| formula | symmetry | system | method | remark | result |
|---|---|---|---|---|---|
| ferroelectric lithium tantalate | R3c, no. 161 | point defect Ru_i | r2SCAN with HSE06 band edges + a polaron self-interaction correction | a lower state may be missing; less sure for a partly filled d or f shell; a charge may not be stable; the host's gap is unsure | double donor level (+/2+) above E_v 4.51 eV; double donor level (+/2+) below E_c 0.93 eV; donor level (0/+) above E_v 4.54 eV; donor level (0/+) below E_c 0.90 eV |
| nitrogen incorporated in place of oxygen in an amorphous oxide of In, Ga and Zn in the atomic ratio 2:1:1 | - | at an O site originally bonded to Zn at 1.92 Å, Zn at 2.02 Å, In at 2.09 Å, In at 2.15 Å | r2SCAN | a learned potential made the glass; not checked against measurements, and a related check on crystals missed; one site in one model | transition level (-/+) above E_v 0.51 eV |
| isolated K adatom on an unsupported 1T-PtS2 monolayer | - | - | dielectric-dependent range-separated hybrid r2SCAN | the defect holds the carrier little better than the perfect sheet does; such values missed their lab check | acceptor level (-/0) above E_v 3.00 eV; acceptor level (-/0) below E_c 0.16 eV; position of the 0/-1 defect transition level relative to E_vac -4.27 eV |
| interstitial of W within the atomic layer of unsupported monolayer 2H-WSSe (Janus) | - | - | r2SCAN+rVV10 + SOC | the same atoms are lower as another defect; a charge between them is left out, and may be lower; such values missed their lab check | transition level (2-/0) above E_v 1.84 eV; transition level (2-/0) below E_c -0.26 eV; position of the 0/-2 defect transition level relative to E_vac -3.59 eV |
| 2H-tungsten diselenide | P6_3/mmc, no. 194 | point defect Mg_i | DD-RSH-CAM | a lower state may be missing; a less sure level; this method missed its lab check | double donor level (+/2+) above E_v 1.02 eV; double donor level (+/2+) below E_c 0.49 eV |
| 4H-SiC | P63mc | Fe on Si's site, in its lowest form at each charge | HSE06 | not checked against measurements | acceptor level (-/0) above E_v 0.96 eV; pressure coefficient of the energy separation from the VBM up to the (0/-1) level 9 meV/GPa; pressure coefficient of the energy separation from the (0/-1) level up to the CBM -7 meV/GPa |
| rhombohedral YOF | R-3m | C on F's site | r2SCAN with HSE06 band edges | an unsure finite-size correction; the host's gap may be too narrow | transition level (3+/5+) above E_v 2.36 eV; transition level (3+/5+) below E_c 4.28 eV |
| interstitial Cu atom located within the sheet of suspended monolayer InSe | - | - | rev-vdW-DF2 | a shallow level, mostly set by the cell's size; depends on the cell's size; the same atoms are lower as another defect; its spin or shape changed in this method; such values missed their lab check | donor level (0/+) above E_v 1.09 eV; donor level (0/+) below E_c 0.37 eV; position of the +1/0 defect transition level relative to E_vac -5.06 eV |
| monoclinic ZrO2 | P21/c | Rh on Zr's site, net spin 3 μB at charge +2 and 2 μB at charge +1 | DD-r2SCAN | the same atoms are lower as another defect; the host itself traps this carrier about as well | double donor level (+/2+) above E_v 0.84 eV; double donor level (+/2+) below E_c 5.17 eV |
| cuprite (copper(I) oxide) | - | point defect Pt_Cu | HSE06 | not converged with the cell's size; spin-orbit coupling matters here, and is left out; less sure for a partly filled d or f shell | donor level (0/+) above E_v 0.19 eV; donor level (0/+) below E_c 1.85 eV |
| an extra Co atom in amorphous Si3N4 | - | mean over cells' lowest sites | HSE06 on r2SCAN geometries | not checked against measurements; a learned potential made the glass; the guest binds to a flaw of the glass in some cells; this method may prefer other sites | acceptor level (-/0) above E_v 2.72 eV |
| β-silicon nitride | P6_3/m, no. 176 | point defect H_i, net spin 0 μB at charge +1 and 1 μB at charge 0, in a metastable form at charge +1 | HISS | one charge is never the lowest (negative U); this method missed its lab check | donor level (0/+) above E_v 4.11 eV; donor level (0/+) below E_c 2.52 eV |
| wurtzite AlN | P63mc | O on N's site next to interstitial H, in its lowest form at each charge | HSE06 | the pair may not be bound; not checked against measurements | transition level (0/2+) above E_v 2.42 eV; pressure coefficient of the energy separation from the VBM up to the (+2/0) level -9 meV/GPa; pressure coefficient of the energy separation from the (+2/0) level up to the CBM 52 meV/GPa |
| single Ga vacancy in a freestanding GaSe monolayer | - | - | rev-vdW-DF2 | such values missed their lab check | donor level (0/+) above E_v 0.12 eV; donor level (0/+) below E_c 1.74 eV; position of the +1/0 defect transition level relative to E_vac -5.89 eV; acceptor level (-/0) above E_v 0.65 eV; acceptor level (-/0) below E_c 1.21 eV; position of the 0/-1 defect transition level relative to E_vac -5.36 eV |
| As on S's site in free-standing monolayer GaS | - | - | r2SCAN+rVV10 | such values missed their lab check | donor level (0/+) above E_v -0.09 eV; donor level (0/+) below E_c 2.90 eV; position of the +1/0 defect transition level relative to E_vac -6.58 eV; acceptor level (-/0) above E_v 1.06 eV; acceptor level (-/0) below E_c 1.74 eV; position of the 0/-1 defect transition level relative to E_vac -5.43 eV |
| an extra Al atom in densified amorphous SiO2 | - | mean over cells' lowest sites | r2SCAN | not checked against measurements; the glass is a bond-switching model | transition level (+/3+) above E_v 1.94 eV; donor level (0/+) above E_v 4.31 eV |